Computed values

| Formula | Space group | Theory | Result |
|---|---|---|---|
| C8H16N2O2S2 | P21/c | r²SCAN+rVV10 | density-of-states mass of conduction electrons 5.8 m₀; effective density of states in the conduction band at 300 K 3.5e+20 per cm³; ΔE to next CB 0.00 eV; effective hole mass 8.6 m₀; effective hole mass for density of states calculations 10 m₀; effective DOS N_v (T = 300 K) 8.3e+20 per cm³ |
| triclinic C14H26N4 | P-1, triclinic | r²SCAN+rVV10 | density-of-states mass of conduction electrons 4.0 m₀; effective density of states in the conduction band at 300 K 2e+20 per cm³; ΔE to next CB 1.14 eV; effective hole mass 7.1 m₀; effective hole mass for density of states calculations 5.8 m₀; effective DOS N_v (T = 300 K) 3.5e+20 per cm³ |
| monoclinic HgZn2Se3 | Cc, monoclinic | r²SCAN+rVV10 | density-of-states mass of conduction electrons 0.082 m₀; effective density of states in the conduction band at 300 K 5.9e+17 per cm³; ΔE to next CB 1.19 eV; effective hole mass 0.68 m₀; effective hole mass for density of states calculations 1.4 m₀; effective DOS N_v (T = 300 K) 4.3e+19 per cm³ |
| Sr3Mn2O7 | I4/mmm | r²SCAN+U | density-of-states mass of conduction electrons 1.6 m₀; effective density of states in the conduction band at 300 K 5.1e+19 per cm³; energy offset of the next same-spin conduction band 0.00 eV; effective hole mass 2.7 m₀; effective hole mass for density of states calculations 4.7 m₀; effective DOS N_v (T = 300 K) 2.5e+20 per cm³ |
| monoclinic Cs6HBr5 | C2/m, monoclinic | r²SCAN+rVV10 | density-of-states mass of conduction electrons 0.69 m₀; effective density of states in the conduction band at 300 K 1.4e+19 per cm³; ΔE to next CB 0.58 eV; effective hole mass 41 m₀; effective hole mass for density of states calculations 17 m₀; effective DOS N_v (T = 300 K) 1.8e+21 per cm³ |
| tetragonal Sr8AuAs5 | I-4, tetragonal | r²SCAN+rVV10 | density-of-states mass of conduction electrons 6.8 m₀; effective density of states in the conduction band at 300 K 4.5e+20 per cm³; ΔE to next CB 0.09 eV; effective hole mass 1.4 m₀; effective hole mass for density of states calculations 3.1 m₀; effective DOS N_v (T = 300 K) 1.3e+20 per cm³ |
| Na4CuMo3O12 | P-1 | r2SCAN | density-of-states mass of conduction electrons 15 m₀; effective density of states in the conduction band at 300 K 1.5e+21 per cm³; energy offset of the next same-spin conduction band 0.09 eV; effective hole mass for density of states calculations 14 m₀; effective DOS N_v (T = 300 K) 1.4e+21 per cm³; energy separation to the next valence band of the same spin 0.11 eV |
| rhombohedral Ba3Lu4O9 | R32, rhombohedral | r2SCAN | density-of-states mass of conduction electrons 1.4 m₀; effective density of states in the conduction band at 300 K 3.9e+19 per cm³; ΔE to next CB 0.89 eV; effective hole mass 3.2 m₀; effective hole mass for density of states calculations 3.2 m₀; effective DOS N_v (T = 300 K) 1.5e+20 per cm³ |
| LiAlSi4O10 | P2/c | r2SCAN | density-of-states mass of conduction electrons 0.54 m₀; effective density of states in the conduction band at 300 K 9.9e+18 per cm³; ΔE to next CB 1.20 eV; effective hole mass 6.1 m₀; effective hole mass for density of states calculations 8.8 m₀; effective DOS N_v (T = 300 K) 6.5e+20 per cm³ |
| K2ZnSbH | P21/m | r²SCAN+rVV10 | density-of-states mass of conduction electrons 2.9 m₀; effective density of states in the conduction band at 300 K 1.2e+20 per cm³; ΔE to next CB 0.00 eV; effective hole mass 0.97 m₀; effective hole mass for density of states calculations 8.0 m₀; effective DOS N_v (T = 300 K) 5.7e+20 per cm³ |
| tetragonal Ga5I4Br | I4, tetragonal | r²SCAN+rVV10 | density-of-states mass of conduction electrons 0.77 m₀; effective density of states in the conduction band at 300 K 1.7e+19 per cm³; ΔE to next CB 0.57 eV; effective hole mass 0.27 m₀; effective hole mass for density of states calculations 0.68 m₀; effective DOS N_v (T = 300 K) 1.4e+19 per cm³ |
| monoclinic KInP2O7 (potassium indium pyrophosphate) | P21/c, monoclinic | r2SCAN | density-of-states mass of conduction electrons 0.53 m₀; effective density of states in the conduction band at 300 K 9.8e+18 per cm³; ΔE to next CB 1.08 eV; effective hole mass 5.0 m₀; effective hole mass for density of states calculations 6.9 m₀; effective DOS N_v (T = 300 K) 4.5e+20 per cm³ |
| K3CaCr2O8H | C2/m | r²SCAN+U | density-of-states mass of conduction electrons 9.8 m₀; effective density of states in the conduction band at 300 K 7.7e+20 per cm³; energy offset of the next same-spin conduction band 0.02 eV; effective hole mass 23 m₀; effective hole mass for density of states calculations 16 m₀; effective DOS N_v (T = 300 K) 1.6e+21 per cm³ |
| trigonal AgGaP2Se6 | P-31c, trigonal | r²SCAN+rVV10 | density-of-states mass of conduction electrons 0.23 m₀; effective density of states in the conduction band at 300 K 2.7e+18 per cm³; ΔE to next CB 0.78 eV; effective hole mass 1.6 m₀; effective hole mass for density of states calculations 5.1 m₀; effective DOS N_v (T = 300 K) 2.9e+20 per cm³ |
| Zn2SnSiAs4 | I-4 | r2SCAN | density-of-states mass of conduction electrons 0.074 m₀; effective density of states in the conduction band at 300 K 5.1e+17 per cm³; ΔE to next CB 0.57 eV; effective hole mass 0.40 m₀; effective hole mass for density of states calculations 1.0 m₀; effective DOS N_v (T = 300 K) 2.7e+19 per cm³ |
| monoclinic Sr6BiSb2P | P21/c, monoclinic | r²SCAN+rVV10 | density-of-states mass of conduction electrons 0.20 m₀; effective density of states in the conduction band at 300 K 2.2e+18 per cm³; ΔE to next CB 0.24 eV; effective hole mass 2.1 m₀; effective hole mass for density of states calculations 2.6 m₀; effective DOS N_v (T = 300 K) 1e+20 per cm³ |
| hexagonal La3CuGeSe7 | P63, hexagonal | r²SCAN+rVV10 | density-of-states mass of conduction electrons 1.1 m₀; effective density of states in the conduction band at 300 K 2.7e+19 per cm³; ΔE to next CB 0.35 eV; effective hole mass 1.4 m₀; effective hole mass for density of states calculations 2.1 m₀; effective DOS N_v (T = 300 K) 7.6e+19 per cm³ |
| P4S3 | Pnma | r²SCAN+rVV10 | density-of-states mass of conduction electrons 2.3 m₀; effective density of states in the conduction band at 300 K 8.5e+19 per cm³; ΔE to next CB 0.00 eV; effective hole mass 3.5 m₀; effective hole mass for density of states calculations 10 m₀; effective DOS N_v (T = 300 K) 8.3e+20 per cm³ |
| T2-MgAl2C2 | - | r2SCAN | density-of-states mass of conduction electrons 1.3 m₀; effective density of states in the conduction band at 300 K 3.6e+19 per cm³; ΔE to next CB 2.03 eV; effective hole mass 0.64 m₀; effective hole mass for density of states calculations 3.2 m₀; effective DOS N_v (T = 300 K) 1.4e+20 per cm³ |
| cubic Sr3LaAs3 | P213, cubic | r²SCAN+rVV10 | density-of-states mass of conduction electrons 2.1 m₀; effective density of states in the conduction band at 300 K 7.7e+19 per cm³; ΔE to next CB 0.00 eV; effective hole mass 0.47 m₀; effective hole mass for density of states calculations 0.89 m₀; effective DOS N_v (T = 300 K) 2.1e+19 per cm³ |
| hexagonal TlNiCl3 | P63/mmc, hexagonal | r²SCAN+U | density-of-states mass of conduction electrons 4.9 m₀; effective density of states in the conduction band at 300 K 2.7e+20 per cm³; energy offset of the next same-spin conduction band 0.00 eV; effective hole mass 3.6 m₀; effective hole mass for density of states calculations 7.5 m₀; effective DOS N_v (T = 300 K) 5.1e+20 per cm³ |
| Cs2NaFeH6 | P-3m1 | r2SCAN | density-of-states mass of conduction electrons 8.1 m₀; effective density of states in the conduction band at 300 K 5.8e+20 per cm³; energy offset of the next same-spin conduction band 0.44 eV; effective hole mass for density of states calculations 22 m₀; effective DOS N_v (T = 300 K) 2.6e+21 per cm³; energy separation to the next valence band of the same spin 0.10 eV |
| C14H32CaN10O16 | P-1 | r²SCAN+rVV10 | density-of-states mass of conduction electrons 9.5 m₀; effective density of states in the conduction band at 300 K 7.3e+20 per cm³; ΔE to next CB 0.14 eV; effective hole mass for density of states calculations 19 m₀; effective DOS N_v (T = 300 K) 2.1e+21 per cm³; energy separation between the two highest valence bands 0.01 eV |
| monoclinic Na3US4 | P2/c, monoclinic | r2SCAN | density-of-states mass of conduction electrons 19 m₀; effective density of states in the conduction band at 300 K 2.1e+21 per cm³; energy offset of the next same-spin conduction band 0.00 eV; effective hole mass for density of states calculations 27 m₀; effective DOS N_v (T = 300 K) 3.6e+21 per cm³; energy separation to the next valence band of the same spin 0.00 eV |